We ran r2SCAN+U and HSE06 on MgCo2Mn2O8 in Imm2 and found that its elastic constant (C11) is 262 GPa, its elastic constant (C12) is 88.7 GPa, its elastic constant (C13) is 127 GPa, its elastic constant (C22) is 288 GPa, its elastic constant (C23) is 118 GPa and its elastic constant (C33) is 225 GPa.
We ran r2SCAN on γ-eucryptite (LiAlSiO4) in Pc and found that its elastic constant (C46) is -10.7 GPa.
When ZnCa₂AsP in Cmc2₁ is calculated with r2SCAN, the elastic constant (C11) is 134 GPa, the elastic constant (C12) is 35.3 GPa, the elastic constant (C13) is 32.3 GPa, the elastic constant (C22) is 96.1 GPa, the elastic constant (C23) is 35.4 GPa and the elastic constant (C33) is 79.8 GPa.
When BeCdTe₂ in Pna2₁ is calculated with r2SCAN+rVV10 and r2SCAN, the elastic constant (C44) is 20.7 GPa, the elastic constant (C55) is 19.2 GPa and the elastic constant (C66) is 24.2 GPa.